First-principles data

monoclinic gallia, defect pair of a N substitutional on O and an In substitutional on Ga
functional: hybrid DFT (HSE06)
remark: In_Ga–N_O(+5) can rearrange into a lower defect; the host may rearrange around In_Ga–N_O(+5); In_Ga–N_O(+5) may not be converged
M_tot (q = +5): 0 μ_B

BaY2Te4 in Pnma, Y on Ba's site, in the growth that favours it most
functional: r²SCAN+rVV10 with HSE06 band edges
energy of defect formation with the Fermi level at the gap centre: 0.20 eV

ordered Sn0.25Ge0.75 in P-4m2, No. 115, (101) surface, outermost layer SnGe, subsurface Ge
functional: DFT (r2SCAN)
vacuum work function: 4.6 eV

RhSi3Sm in I4mm, No. 107, (100) surface, outermost layer RhSi3Sm, subsurface RhSi3Sm
functional: DFT (r2SCAN)
specific surface energy: 1.2 J/m2

DySe2Tl in R-3m, No. 166, F substitutional on Se, in the growth that favours it most
functional: r²SCAN+rVV10 with HSE06 band edges
defect formation energy at the valence band maximum (q = +1): 0.69 eV
defect formation energy at the valence band maximum (q = 0): 1.96 eV
defect formation energy at the valence band maximum (q = -1): 3.50 eV

ordered Hf0.5Zr0.5O2 in Pc, No. 7, defect pair of a La substitutional on Zr and a La substitutional on Hf, an ordered alloy
functional: hybrid DFT (HSE06)
remark: shallow levels aren't counted
minimum stable defect charge q: -2 e

PbSnTe2 in P4/mmm, No. 123, (100) surface, outermost layer half a layer of SnTe, subsurface PbTe
functional: r²SCAN+rVV10
isotropic part of the surface stress tensor (positive for tension): 0.0 N/m

Br3RhTe6 in R-3c, No. 167, (11-20) surface, outermost layer Br, subsurface Te2Br2, from the bulk band edges
functional: hybrid DFT (HSE06)
E_vac − E_VBM: 6.3 eV

As2V3 in P4/m, No. 83, (110) surface, outermost layer 2 V, subsurface 2 As
functional: DFT (r2SCAN)
vacuum work function: 3.5 eV

monoclinic zirconium oxide, defect pair of interstitial O and a Hf substitutional on Zr
functional: hybrid DFT (HSE06)
metastable double acceptor level (-1/-2) above Ev: 2.04 eV
metastable double acceptor level (-1/-2) below Ec: 3.17 eV

Tutton salt Cs2Fe(SO4)2·6H2O, (010) surface, outermost layer O, subsurface OH, from the bulk band edges
functional: hybrid DFT (HSE06)
E_vac − E_VBM: 5.3 eV

B2CaGeO6 in R-3, No. 148, Li substitutional on Ca
functional: r²SCAN with HSE06 band edges
remark: further charges may be stable
unpaired electron number in the q = 0 state: 1
unpaired electron number in the q = -1 state: 0.00